Simulation summary

Calculations on an As-on-O substitution (As_O) (site 1 of 5) in triclinic CaGe₂O₅ (on 1 of 20 sublattice sites) with r²SCAN yield a cell spin magnetic moment of 1 μ_B and a maximum atom-resolved spin moment of 0.357 μ_B.
With r²SCAN, we obtain for a Zn-on-Cu substitution (Zn_Cu) in rhombohedral YCuF₆ (R3̄, rhombohedral) (on 1 of 4 sublattice sites) a cell spin magnetic moment of 7 μ_B and a maximum atom-resolved spin moment of 1.267 μ_B.
Calculations on a Mo-on-Ge substitution (Mo_Ge) in tetragonal magnesium orthogermanate (Mg₂GeO₄) (I4₁/amd, tetragonal) (on 1 of 4 sublattice sites) with r²SCAN yield a cell spin magnetic moment of 2.002 μ_B and a maximum atom-resolved spin moment of 1.605 μ_B.
With MS1, we obtain for Ag substituting for Sr in Ba2SrTeO6 (R-3) (1 in 4) a cell spin magnetic moment of 1 μ_B and a maximum atom-resolved spin moment of 0.383 μ_B.
With MS-PBEl, we obtain for Ba substituting for Rb in RbTlBr3 (R-3) (1 in 6) (remark: doubtful: the moment doesn't fit the electron count, so bands are partly filled on this k-mesh) a cell spin magnetic moment of 0.556 μ_B and a maximum atom-resolved spin moment of 0.136 μ_B.
Calculations on a neutral Li interstitial in GaAl6BN8 (F-43m) (32-atom cell) with LDA (remark: doubtful) yield a cell spin magnetic moment of 0.207 μ_B and a maximum atom-resolved spin moment of 0.026 μ_B.
Calculations on a Pb-on-In substitution (Pb_In) (site 1 of 2) in tetragonal In₄Al₃N₇ (I4̄m2, tetragonal) (25% Pb-doped) with LC-ωPBE (remark: doubtful) yield a cell spin magnetic moment of 0.250 μ_B and a maximum atom-resolved spin moment of 0.102 μ_B.
With BEEF-vdW, we obtain for a Cd-on-In substitution (Cd_In) in orthorhombic ZnInNO (Pmc2₁, orthorhombic) (on 1 of 8 sublattice sites) (remark: doubtful: the moment doesn't fit the electron count, so bands are partly filled on this k-mesh) a cell spin magnetic moment of 0.674 μ_B and a maximum atom-resolved spin moment of 0.116 μ_B.
Calculations on a Si-on-S substitution (Si_S) in CdI2-type hafnium disulfide (on 1 of 18 sublattice sites) with vdW-DF2 (remark: doubtful: the moment doesn't fit the electron count, so bands are partly filled on this k-mesh) yield a cell spin magnetic moment of 0.501 μ_B and a maximum atom-resolved spin moment of 0.090 μ_B.
With r²SCAN, we obtain for a Mo-on-Ta substitution (Mo_Ta) in rhombohedral NaBi₂TaO₆ (R3, rhombohedral) (on 1 of 4 sublattice sites) a cell spin magnetic moment of 1 μ_B.
Calculations on a Mn-on-Co substitution (Mn_Co) (site 2 of 9) in trigonal Ru₄IrCo₉ (P3m1, trigonal) (11.1% Mn-doped) with GGA-PBEsol (remark: doubtful) yield a cell spin magnetic moment of 9.357 μ_B.
With HSE, we obtain for a neutral Sb antisite on the Cd site (Sb_Cd) in trigonal CsKCd₂Sb₂ (P3̄m1, trigonal) (24-atom supercell) (remark: doubtful) a cell spin magnetic moment of 0.498 μ_B and a maximum atom-resolved spin moment of 0.137 μ_B.
Calculations on a Mn-on-Cd substitution (Mn_Cd) in rhombohedral cadmium cyanamide (CdCN₂) (R3̄m, rhombohedral) (12.5% Mn-doped) with TM yield a cell spin magnetic moment of 5.001 μ_B and a maximum atom-resolved spin moment of 4.451 μ_B.
Calculations on a neutral N vacancy (site 2 of 2) in Ga4N3P (Pmn21) (32-atom cell) with GGA-PBEsol (remark: doubtful) yield a cell spin magnetic moment of 0.312 μ_B and a maximum atom-resolved spin moment of 0.020 μ_B.
Calculations on a Si-on-Sb substitution (Si_Sb) in cubic Gd₃Cu₃Sb₄ (I4̄3d, cubic) (on 1 of 16 sublattice sites) with r²SCAN (remark: doubtful) yield a cell spin magnetic moment of 84.75 μ_B and a maximum atom-resolved spin moment of 7.071 μ_B.
Calculations on a neutral P vacancy (site 7 of 7) in In5GaAlP7 (R3m) (42-atom cell) with PBEsol+D3(BJ) (remark: doubtful: the moment doesn't fit the electron count, so bands are partly filled on this k-mesh) yield a cell spin magnetic moment of 0.773 μ_B and a maximum atom-resolved spin moment of 0.100 μ_B.
With r2SCAN+D3(BJ), we obtain for Se substituting for Cl (14-fold site) in YH6Cu3O6Cl3 (P-3m1) (1 in 6) (remark: not the ground state) a cell spin magnetic moment of 7 μ_B and a maximum atom-resolved spin moment of 0.705 μ_B.
With LDA, we obtain for a Be-on-Li substitution (Be_Li) (site 2 of 2) in Föppl-structure lithium peroxide (on 1 of 16 sublattice sites) a cell spin magnetic moment of 1 μ_B and a maximum atom-resolved spin moment of 0.319 μ_B.
With LDA, we obtain for a neutral In vacancy (site 2 of 2) in ScIn2N3 (P3m1) (24-atom cell) a cell spin magnetic moment of 2.943 μ_B and a maximum atom-resolved spin moment of 0.708 μ_B.
Calculations on a neutral Zn monovacancy (V_Zn) in orthorhombic ZnBiInS₄ (Imma, orthorhombic) (28-atom supercell) with LDA (remark: doubtful) yield a cell spin magnetic moment of 0.000 μ_B.
With LDA, we obtain for Mg4Cd4S2AsTe5 (C2) (far pair) (remark: doubtful: the moment doesn't fit the electron count, so bands are partly filled on this k-mesh) a cell spin magnetic moment of 1.559 μ_B and a maximum atom-resolved spin moment of 0.494 μ_B.
With optB88-vdW, we obtain for a P-on-O substitution (P_O) (site 1 of 4) in vesignieite BaH₂Cu₃V₂O₁₀ (C2/m, monoclinic) (on 1 of 20 sublattice sites) (remark: not the ground state; doubtful: the moment doesn't fit the electron count, so bands are partly filled on this k-mesh) a cell spin magnetic moment of 1.331 μ_B and a maximum atom-resolved spin moment of 0.479 μ_B.
With r²SCAN, we obtain for a P-on-C substitution (P_C) in orthorhombic BaNCOI (Pnma, orthorhombic) (on 1 of 8 sublattice sites) a cell spin magnetic moment of 1 μ_B and a maximum atom-resolved spin moment of 0.212 μ_B.
With WC, we obtain for Sb substituting for Te in Mg2SiTe4 (I-42m) (1 in 20) a cell spin magnetic moment of 1 μ_B and a maximum atom-resolved spin moment of 0.685 μ_B.